Calculations on a neutral germanium vacancy (V_Ge) in Mn3Ta2Ge (space group R-3m) (supercell size: 24 atoms, reference: pure elements) with PBEsol yield a defect formation energy of 3.52 eV.
Calculations on a neutral germanium self-interstitial (Ge_i) in ZnAu4Sr2Ge3 (space group P-4m2) (supercell size: 30 atoms, reference: pure elements) with r2SCAN yield a defect formation energy of 2.09 eV.
Calculations on a neutral strontium vacancy (V_Sr) (5-fold site) in OsSr3O6 (space group P-1) (supercell size: 30 atoms, reference: pure elements) with HSE06 (remark: doubtful: it includes the strain energy of another functional's geometry) yield a defect formation energy of 5.65 eV.
Calculations on a neutral indium vacancy (V_In) in In2Se (indium(I) selenide) (space group P6_3/mmc) (24-atom host supercell, In-rich regime) with AM05 (remark: doubtful: it includes the strain energy of another functional's geometry) yield a defect formation energy of -0.05 eV.
With MS0, we obtain for a neutral mercury vacancy (V_Hg) in HgPd5P (space group P4/mmm) (supercell size: 28 atoms, reference: pure elements) (remark: doubtful: it includes the strain energy of another functional's geometry) a defect formation energy of 2.43 eV.
Calculations on a neutral hafnium vacancy (V_Hf) (next to 2 S and 4 Se) in a sheet of HfSSe (supercell size: 36 atoms, reference: pure elements) with LDA (remark: doubtful: it includes the strain energy of another functional's geometry) yield a defect formation energy of 6.90 eV.
Calculations on neutral antisite aluminum on the gallium sublattice (Al_Ga) (site 3 of 3) in AlGa3NAs3 (space group Pm) (supercell size: 32 atoms, reference: pure elements) with HSE06 (remark: doubtful: it includes the strain energy of another functional's geometry) yield a defect formation energy of -0.71 eV.
With AM05, we obtain for a neutral silicon vacancy (V_Si) (8-fold site) in C49-titanium disilicide (30-atom host supercell, Ti-rich regime) (remark: doubtful: it includes the strain energy of another functional's geometry) a defect formation energy of 0.72 eV.
With PBEsol, we obtain for a neutral lanthanum self-interstitial (La_i) in Ta4LaO12 (space group Im-3m) (supercell size: 34 atoms, reference: pure elements) a defect formation energy of -9.81 eV.
With PBEsol, we obtain for neutral antisite rhodium on the magnesium sublattice (Rh_Mg) (site 2 of 2) in Rh4FeMg2Ge (space group P4/mmm) (supercell size: 32 atoms, reference: pure elements) a defect formation energy of 1.98 eV.
With PBEsol, we obtain for a neutral potassium vacancy (V_K) (16-fold site) in Ga3K (space group F222) (24-atom host supercell, K-rich regime) a defect formation energy of 0.87 eV.
With r2SCAN, we obtain for a neutral N-on-As antisite (site 1 of 2) in In4NAs2Sb (space group R3m) (32-atom cell, from the pure elements) a defect formation energy of 1.57 eV.
Calculations on neutral antisite germanium on the titanium sublattice (Ge_Ti) (next to 3 Ge, 3 Si and 2 Ti) in ordered Ti5Ge1.5Si1.5 (space group Amm2) (supercell size: 32 atoms, reference: pure elements) with HSE06 (remark: doubtful: it includes the strain energy of another functional's geometry) yield a defect formation energy of 2.39 eV.
With HSE06, we obtain for a neutral sulfur vacancy (V_S) (next to 4 Cd) in ordered Cd0.5Zn0.5S (space group F-43m) (supercell size: 32 atoms, reference: pure elements) a defect formation energy of 2.21 eV.
With PBEsol, we obtain for a neutral Pd-on-Ni antisite (site 5 of 5) in PtPd2Ni5 (space group Pmm2) (32-atom cell, from the pure elements) a defect formation energy of 0.28 eV.
Calculations on a neutral hafnium vacancy (V_Hf) in Hf6N2O (space group P-31m) (supercell size: 27 atoms, reference: pure elements) with PBEsol yield a defect formation energy of 3.61 eV.